DFT results

According to r2SCAN+rVV10, Pd2 cluster adsorbed on monolayer MoTe2 (energetically preferred flat adsorption geometry) has a shortest Pd-Pd internuclear distance in the cluster of 2.62 angstrom, a d_min to surface Te of 2.50 angstrom, a total Bader charge of the cluster of -0.30 e, a net Hirshfeld spin moment of the cluster of 0.0 μ_B and an adhesion energy from a single-point free-cluster reference at the supported geometry (positive if bound) of 4.09 eV.
At the DFT (r2SCAN) level, a Ga atom (bonded to 5 O; 2.89 Å from the defect) at an O vacancy with one H 2.9 Å away (charge -1; as H on metal; the missing O was bonded to 3 Ga; the metals nearest to the vacant site are Ga at 1.6 Å, Ga at 1.6 Å, Ga at 2.1 Å, Ga at 3.4 Å and Ga at 3.4 Å) in Ga-Zn-O in the amorphous phase (Ga:Zn at. ratio 5:1) (remark: not checked against measurements; a learned potential made the glass; metals trap two of the electrons; without the cell's charged background, about 0.2 eV higher per unit of positive charge; with the core hole its sign may differ) shows a ΔE_B(Ga 1s, initial state) with respect to the pristine-film Ga average of 0.07 eV and an initial-state contribution to the Ga 1s binding energy shift, referenced to the same atom with no defect present of 0.04 eV.